{"formula": "tetragonal Al2Rh2Ca", "sg": "P4/nmm, No. 129", "xc": "r2SCAN", "Im ε_inter at ħω = 3 eV": 9.1, "Im ε_inter at ħω = 5 eV": 4.2}
{"formula": "orthorhombic Ru2MgCa2", "sg": "Immm, No. 71", "xc": "r2SCAN", "EFG Vzz (Ca) [×10²¹ V/m²]": -3.07, "quadrupole asymmetry parameter for calcium": 0.87, "magnitude of e²qQ/h at the Ca site [MHz]": 3.03, "highest NQR transition frequency for Ca [MHz]": 0.596, "EFG Vzz (Mg) [×10²¹ V/m²]": -3.48, "quadrupole asymmetry parameter for magnesium": 0.42}